Q: What does MS2 give for orthorhombic intermetallic Ta₅Nb₅Mn₂ (space group Pmmm) (1/1 superlattice) (remark: doubtful: it includes the strain energy of another functional's geometry)?
A: The E_form is -0.02 eV/atom.

Q: What does PBEsol give for monoclinic copper germanium sulfide?
A: The average bond length from Ge to its 4 closest atoms is 2.280 Å.

Task: estimate the PET-OMAD-S (machine-learned potential) result for tetragonal barium strontium magnesium silicide (BaSrMg₂Si₂) (space group P4mm).
Answer: c44 23.10 GPa, Poisson's ratio (Voigt–Reuss–Hill average) 0.208, longitudinal acoustic velocity (polycrystalline average) 4.643 km s⁻¹, transverse sound velocity vt of the polycrystalline aggregate 2.818 km s⁻¹ and Debye temperature (elastic) 311.7 K

Q: What does LDA give for hexagonal plutonium iridium rhodium boride (Pu₂Ir₃Rh₃B₄) (space group P6/mmm) (1/1 superlattice) (remark: doubtful: it includes the strain energy of another functional's geometry)?
A: The E_form is -0.57 eV/atom.

Q: What does r2SCAN give for tetragonal CaSSeY (space group P4/mmm) (3/3 superlattice)?
A: The volumetric mass density is 4.292 g/cm^3, the average nearest-neighbour interatomic distance is 2.806 Å, the lattice parameter a is 4.035 Å, the c lattice constant is 17.11 Å, the average bond length from Se to its 6 closest atoms is 2.875 Å and the average bond length from S to its 6 closest atoms is 2.831 Å.

Q: What does PBEsol give for tetragonal intermetallic MoWCoNi (space group P4/nmm) (1/1 superlattice)?
A: The density of states within about 0.4 eV of the Fermi energy is 0.872 states/eV per atom, the near-EF spin polarization is 3.21 %, the largest local spin magnetic moment μ_spin is 0.395 Bohr magnetons, the MCA energy (positive for easy-axis anisotropy) is -0.003 meV per atom, the magnetocrystalline anisotropy constant K (K > 0 for an easy axis) is -0.039 MJ/m³ and the orbital part of the moment on the most strongly magnetic element is 0.028 Bohr magnetons.

Q: What does PET-OMat-S+D3(BJ) (machine-learned potential) give for rhombohedral CsCu₃KP₂Rb (space group R3m) (1/1 superlattice)?
A: The bulk elastic modulus is 27 GPa.

Task: estimate the PBEsol result for orthorhombic RuSiTe₄ (space group Pca2₁) (2/2 superlattice).
Answer: volume 23.7 Å³/atom